[r2SCAN+rVV10] Be2CuGaTe4 (space group I-42m, no. 121): volume = 24.6 Å³/atom
[r2SCAN] NaTe4Y (space group P4/nbm, no. 125): volume = 31.3 Å³/atom
[r2SCAN] Al2Ce5Ru3 (space group P1, no. 1): volume = 23.2 Å³/atom
[HSE06] Ag2BeS4Si (space group I-4, no. 82): volume = 19.2 Å³/atom